{"compound": "C2VW", "space_group": "Imm2, #44", "method": "optB88-vdW", "density of states within about 0.4 eV of the Fermi level [states/eV per atom]": 0.672}
{"compound": "TiCoNi2Al4", "space_group": "P4/mmm", "system": "Hf substituting for Ti, 1 in 4", "method": "DFT (PBEsol)", "substitution energy [eV]": 0.44}
{"compound": "B4CrW3", "space_group": "P1, #1", "system": "Ga_{B} (site 4 of 4), 1 out of 16", "method": "r2SCAN meta-GGA", "substitution energy [eV]": 2.60}
{"compound": "HfI4", "space_group": "P-1, #2", "system": "neutral V_{Hf}, 30-site supercell, μ_Hf at the Hf-rich limit", "method": "rVV10", "defect formation energy [eV]": 5.69}
{"compound": "SrZrP2O8", "space_group": "P-1", "system": "Y substituting for Zr, 1 in 4", "method": "HSE06 hybrid DFT", "calculated widest gap near the Fermi level [eV]": 4.549, "calculated gap between filled and empty levels [eV]": 1.484, "net spin moment of the cell [μB]": 1, "largest spin moment on one atom [μB]": 0.545}
{"compound": "AsNbOY(100) slab", "space_group": "P4/nmm, #129", "system": "film 5.9 angstroms in thickness", "method": "DFT (PBEsol)", "density of states within about 0.2 eV of the Fermi level [states/eV per atom]": 0.735}
{"compound": "Hf2MoPd", "space_group": "P4/mmm", "method": "DFT (PBEsol)", "density of states within about 0.4 eV of the Fermi level [states/eV per atom]": 0.671}
{"compound": "MoReS3Te", "space_group": "Pmn2_1, #31", "method": "vdW-DF-cx", "remark": "doubtful: it includes the strain energy of another functional's geometry", "energy of formation [eV per atom]": -0.59}
{"compound": "In3Te", "space_group": "Pnma", "system": "(001) surface, 12.9 Å film", "method": "BEEF-vdW", "remark": "doubtful", "density of states within about 0.2 eV of the Fermi level [states/eV per atom]": 0.382}
{"compound": "MgS2SeZn2(010) slab", "space_group": "Imm2, #44", "system": "film 11.8 angstroms in thickness", "method": "HSEsol", "remark": "doubtful: it includes the strain energy of another functional's geometry", "surface energy [J/m²]": 0.53}
{"compound": "SSeSn2", "space_group": "Pm, #6", "method": "DFT (PBEsol)", "remark": "doubtful: it includes the strain energy of another functional's geometry", "energy of mixing from SnSe and SnS in the Cmcm structure [meV/atom]": 8.400}
{"compound": "BrCoS", "space_group": "C2/m, #12", "system": "2D form, 2L", "method": "r2SCAN meta-GGA", "electron affinity [eV]": 4.89}
{"compound": "VPt2S4Te2", "space_group": "C2/m", "system": "sheet, 2 layers", "method": "DFT-LDA", "remark": "doubtful", "spin polarisation near the Fermi level [%]": 76.02}
{"compound": "cubic BaSi2", "system": "Cd_{Si}, 3.12% Cd doping", "method": "HISS", "calculated widest gap near the Fermi level [eV]": 0.485, "calculated gap between filled and empty levels [eV]": 0.485, "observed": "undoped BaSi2 (phase not stated): band gap 1.3 eV (approximate value)"}
{"compound": "HKSe3", "space_group": "P-1, #2", "method": "RS-DDH+SOC", "calculated widest gap near the Fermi level [eV]": 1.492, "calculated gap between filled and empty levels [eV]": 1.492}
{"compound": "Hf3N8TiZr4", "space_group": "P3m1, #156", "system": "C_{N} (site 2 of 8), 4.17% C doping", "method": "r²SCAN+SOC", "density of states within about 0.4 eV of the Fermi level [states/eV per atom]": 0.262}